Computed values

At the DFT (r2SCAN) level, a ruthenium substitutional on titanium in rutile titanium dioxide (No. 136) (spin state with total moment 2 μB for defect charge 0 and 1 μB for defect charge -1) (remark: depends on the cell's size; such values missed their lab check) shows a reorganisation energy λ for q = 0, starting at the q = -1 equilibrium geometry of 0.58 eV, a Huang–Rhys factor in charge state 0, starting from the geometry of charge state -1 of 11, an effective phonon energy ħΩ in charge state 0, along the 0/-1 configuration coordinate of 39 meV, a reorganisation energy λ for q = -1, starting at the q = 0 equilibrium geometry of 0.54 eV, a Huang–Rhys factor in charge state -1, starting from the geometry of charge state 0 of 10 and an effective phonon energy ħΩ in charge state -1, along the 0/-1 configuration coordinate of 37 meV. According to ωB97M-V/SMD//B3LYP-D4, OH⁻ attack on a Sn(OH)-OSnOH cluster representing SnO with Sn–O bond rupture in aqueous medium (extra explicit H2O: 3, etchant: 1 mol/L, reaction type: hydrolysis) (remark: this method missed its lab check; rough, as its top isn't a saddle; the metal has fewer neighbors than in many solids, so may react far more easily than its film; the metal may hold too few waters; ωB97M-V's barriers on metals are below measured ones; forms with a further bridge, which can be much lower, were left out) has a Gibbs free energy of activation ΔG‡ at 25 °C for the greatest climb from the reactants or any previously reached minimum of 30.7 kJ mol⁻¹ and a log10(k_Eyring/s⁻¹) per bond at 25 °C with 1 mol/L etchant of 7.4. According to r2SCAN ΔSCF, a Ta atom (bonded to 1 C at 1.95 Å and 4 N at 2.05 to 2.70 Å; bonded to the added C; 0.3 Å outside the electrode's outer plane) at C on O's site (2.2 Å into the monoclinic HfO2(001) from the electrode's outer plane) in a stack of monoclinic HfO2(001) sandwiched between TaN(001) electrodes (remark: atoms' shifts narrowly missed their lab check; one small model of the interface; the stack has a lower, rebuilt form) has a defect-induced shift in the Ta 4f binding energy of the same atom of -0.48 eV. At the hybrid DFT (HSE06) level, an antimony substitutional on yttrium in bixbyite yttrium oxide (Y site surrounded by 6 O atoms averaging 2.28 Å away, m_tot(q = -3) = 1 μB, m_tot(q = -4) = 0 μB) (remark: it has rearranged away from the named sites; one charge is never the lowest (negative U); the same atoms are lower as another defect; the host also self-traps holes; such values missed their lab check) shows a luminescence band width at 0 K for capture of a hole by the defect with charge -4 of 0.46 eV. At the HSE06 on r2SCAN geometries level, aluminum interstitial at the Si-core Lomer edge dislocation in SiC (silicon carbide) (No. 216) (Burgers vector 1/2⟨110⟩, line along ⟨110⟩, glide plane (001), core structure: 5/7 ring, one defect per 12.3 Å of line) (remark: not checked against measurements; the crystal between the cell's cores is strongly sheared) shows an equilibrium charge state q at the dislocation core for E_F = E_VBM + E_g/2 of 1 e, a stable q (bulk site, E_F − E_V = E_g/2) of 3 e, a charge transition level ε(+3/+1) at the dislocation core, relative to the bulk VBM of 1.11 eV, a charge transition level ε(+1/0) at the dislocation core, relative to the bulk VBM of 1.68 eV and a charge transition level ε(0/-1) at the dislocation core, relative to the bulk VBM of 2.06 eV. At the ωB97M-V/C-PCM//B3LYP-D4 level, wet-etch cleavage of the Si-C bond of SiF3-CF3 by HF in water (cluster stand-in for an as-deposited or plasma-exposed low-k film) (associative attack at 1 molar etchant, with 3 more water molecules included explicitly) (remark: this method missed its lab check) shows a Gibbs free energy of activation ΔG‡ at 25 °C for the greatest climb from the reactants or any previously reached minimum of 107.4 kJ mol⁻¹ and a log10(k_Eyring/s⁻¹) per bond at 25 °C with 1 mol/L etchant of -6.0. At the ωB97M-V//r2SCAN+rVV10 level, the reaction LaCl3(CO)* + CO(g) → LaCl3(CO)2* at a top La atom (originally bonded to 6 O) on La2O3(0001) (hexagonal, bare surface) (periodic surface cell, 1.20 nm² in area) (remark: not checked against measurements; a state may be metastable; the last uptake includes an O atom's return to its site) shows a reaction energy of ligand uptake of 0.07 eV. According to rev-vdW-DF2, the band of the Si-N stretch of NH2 bonded to Si (mixed with the bend of NH bonded to two Si; motion of the slab's own bonds; 2 modes per cell) at the reacting site after the step N-HfCl3* + NH3 → N-HfCl2(NH2)* + HCl (earlier: HfCl4 binds at N-H and loses Cl as HCl) on β-Si3N4(0001) (NH2: 6.0 nm⁻², NH: 6.0 nm⁻²) (computational cell 1.5 nm² in area) (remark: not checked against measurements; the product may have lower forms) has an IR intensity per cell with the field normal to the surface of 35 km/mol. At the harmonic transition-state theory on optB88-vdW//rev-vdW-DF2 level, the reaction Cu(hfac)(cod)* → Cu(cod)* + hfac* on Al-terminated θ-CuAl2(001) precovered with 1.6 CH3CH(CH2)CH3 per nm² (1.83 nm² cell, cod: 1,5-cyclooctadiene, hfac: hexafluoroacetylacetonate) (remark: the same calculation in rev-vdW-DF2 missed its lab check on clean surfaces' barriers; the surface itself rearranges; an adsorbed state may be short-lived; it may split as it lands; the layer has a lower arrangement that the search missed; the layer rearranges into a lower form than its reference; no saddle was found on the path; may be too fast, as any rise to the separated fragments isn't counted) shows a base-10 logarithm of the forward reaction rate constant in s⁻¹ at 200 °C of 12.9, a base-10 logarithm of the forward reaction rate constant in s⁻¹ at 300 °C of 13.0 and a base-10 logarithm of the forward reaction rate constant in s⁻¹ at 400 °C of 13.1. According to hybrid DFT (HSE06), a V_O–2H complex near the HfO2/Si(001) interface (2.7 Å into the amorphous HfO2 from interface 1, the upper (001) face of silicon against HfO2) (remark: one site in one model) has a total spin moment in charge state 0 of 0.00 μB. At the r2SCAN+rVV10 level, the previously adsorbate-free (110) face of rutile-structure GeO2 in which 2 bromine atoms take the place of each of 0.9 oxygen atoms per nm² (periodic surface cell, 1.07 nm² in area) (remark: sensitive to the slab's thickness) shows a valence band edge of the top half of the slab, referenced to the vacuum level of -7.43 eV and a lowest unoccupied eigenvalue of the upper half of the slab, aligned to the vacuum level of -5.84 eV. At the r2SCAN+rVV10//rev-vdW-DF2 level, OH/Ir(111) with 1.9 acac nm⁻² preadsorbed (1.61 nm² cell, acac: acetylacetonate) (remark: the same calculation in rev-vdW-DF2 missed its lab check on clean surfaces) shows an energy of formation from H2O(g) and H2(g) of -0.07 eV. At the LAK on r2SCAN geometries level, an O atom (bonded to 2 Ga and 1 Zn; 3.80 Å from the defect) at interstitial H (charge -1; as a hydroxyl; nearest metals Zn at 2.4 Å, Zn at 2.4 Å, Zn at 2.5 Å, Zn at 2.6 Å and Ga at 2.7 Å) in a-Ga-Zn-O (cation ratio Ga:Zn = 1:1) (remark: such values missed their lab check; a learned potential made the glass; metals trap two of the electrons; includes a lasting rearrangement of the glass) shows a ¹⁷O quadrupolar coupling constant C_Q of 4.65 MHz. According to ωB97X-D3(BJ), the gas-phase oxidative addition NbHCp2 + CH3OH → NbH2(CH3O)Cp2 (remark: the path may end in a higher isomer of the product) has a ΔS_r(T = 298 K, P = 1 bar) of -181.6 J/(mol K) and a reaction zero-point energy change ΔE_ZPE of 3.9 kJ mol⁻¹. According to hybrid DFT (HSE06), an adatom of As on free-standing monolayer 2H-WSe2 (remark: a charge is only barely stable) has a q at E_F = E_VBM + E_g/2 of 0.00 e, a most positive stable charge state of 1 e and a most negative stable charge state of -1 e. According to binary-encounter-Bethe (BEB) theory on G0W0 levels//ωB97X-D3(BJ), gaseous IrF2Cl2 (name: dichlorodifluoroiridium) (remark: not checked against measurements) has a 100 eV total electron ionisation (EI) cross-section of 13.8 Å², a 200 eV total electron ionisation (EI) cross-section of 11.5 Å², a 500 eV total electron ionisation (EI) cross-section of 7.06 Å² and a 1000 eV total electron ionisation (EI) cross-section of 4.36 Å². At the PBEsol on rescaled r2SCAN geometries level, an unsupported 0.69-nm-thick nanosheet with (100) faces, made of NbAs (niobium arsenide) (No. 109) (slab of 4 atomic layers, ordered N adlayer (2.4 atoms/nm²) on the top surface, 300 K, transport along [001]) (remark: not checked against measurements; functionals differ widely on its moments) shows a G_ball/W of 0.853 G₀/nm, an area-normalized ballistic conductance of 0.0961 ×10¹⁵ S/m², a ballistic G/A as a fraction of the bulk value of 4.33, a ratio of electrical conductivity to that of the bulk for a common constant relaxation time of 1.18, a relative contribution of the majority spin channel to the total ballistic conductance of 58 % and a G_bal/G_bal,clean along the same crystal direction of 0.381. At the r2SCAN-D4//ωB97X-D3(BJ) level, the gas-phase abstraction MoCp2Cl2 + H → MoCp2Cl + HCl (remark: the same calculation in ωB97M-V missed its lab check on transition metals' reaction enthalpies) shows a reaction enthalpy ΔH_r (298 K) of -135.6 kJ mol⁻¹. At the hybrid DFT (HSE06) level, the nitrogen–nitrogen complex (N_{O}–N_{O}) in polar orthorhombic hafnium oxide (No. 29) (charge -1, spin 1/2, on the O site with 3 Hf at a mean 2.10 Å and the O site with 4 Hf at a mean 2.18 Å, about C1 symmetry, nucleus: N with 4 Hf at 2.08 to 2.17 Å, part of the defect, 2.77 Å from the atom with the most spin) (remark: this charge is never the stable one; the electron may be partly the host's own) shows a l = 1 component of the spin population in the atom's PAW sphere of 0.045 electrons. According to hybrid DFT (HSE06), Nb on Zr's site in ZrO2 (Pca21) (remark: less sure for a partly filled d or f shell; the carriers may be the host's own; a charge may not be stable; the host's gap may be too narrow; this method missed its lab check) has a (-/4-) thermodynamic transition level above the valence band edge of 5.21 eV and a (-/4-) thermodynamic transition level below the conduction band edge of 0.32 eV. According to r2SCAN-D4/SMD//B3LYP-D4, the aqueous cleavage of the Ge-Si bond of Ge(SiH3)(OH)2-SiH3 (a cluster model of SiGe) by OH⁻ (2 further explicit waters, etchant at 1 mol/L, an alternative to the lowest path found, associative path) (remark: this method missed its lab check; ωB97M-V's barriers for Ge and SiGe are far above those from measured etch rates) has a Gibbs free energy of activation ΔG‡ at 25 °C for the greatest climb from the reactants or any previously reached minimum of 56.3 kJ mol⁻¹. At the hybrid DFT (HSE06) level, the zirconium–lanthanum complex (Zr_{Al}–La_{Al}) in α-alumina (No. 167) (charge +2, spin 1/2, about C1 symmetry, nucleus: La with 11 O at 2.13 to 3.07 Å, part of the defect, 4.13 Å from the atom with the most spin) shows a Voronoi spin population of the atom of 0.030 electrons, a N_s↑ − N_s↓ in the atom's PAW sphere of 0.003 electrons, a l = 1 component of the spin population in the atom's PAW sphere of 0.019 electrons, a d-orbital spin population in the atom's PAW sphere of 0.009 electrons and a f-projected spin magnetization within the atom's PAW sphere of 0.002 electrons. At the r2SCAN on HSE06 geometries level, Pt on Ga's site in zinc-blende GaP (F-43m) (charge +1, spin 1, about Cs symmetry, nucleus: Pt with 4 P at 2.31 to 2.34 Å, part of the defect and with the most spin) (remark: the ground state is unsure) shows a Voronoi spin population of the atom of 0.569 electrons. At the r2SCAN ΔSCF on r2SCAN+rVV10 geometries level, a Sb atom (in C8H23OSb2Si2; bonded to O and Sb, and to O of the surface) of the adsorbed product of the step O-Sb(OEt)2* + Sb(SiMe3)3 → O-Sb(OEt)(Sb(SiMe3)2)* + SiMe3(OEt) (earlier: Sb(OEt)3 binds at O-H and loses OEt as EtOH) on SiO2(101) (α-cristobalite, single SiOH: 4.9 nm⁻²) (surface coverage 0.61 nm⁻²) (remark: not checked against measurements; the product may have lower forms; less sure, as electrons probably drifted into a level that the hole pulls down) shows a core-level Sb 3d5/2 binding-energy shift (relative to Sb bonded to 3 O in gaseous Sb(OEt)3) of -0.41 eV and a final-state (screening) part of the Sb 3d5/2 shift (relative to Sb bonded to 3 O in gaseous Sb(OEt)3) of -1.26 eV.